Simulation summary

formula & system & functional & remark & stable charge across the gap of amorphous ZrO2 [e] \\
\hline
O-deficient site (V_O) with added F close to the a-ZrO$_{2}$/a-Al$_{2}$O$_{3}$ interface & d$_{int}$ = 1.8 Å (in a-ZrO$_{2}$, from interface #1) & HISS & one site in one model; shallow levels aren't counted & 1 \\